First-principles data

- Rb2PtC2 (space group P-3m1), Ga_C, 1 in 12: PBE theoretical energy gap between occupied and unoccupied states 0.000 eV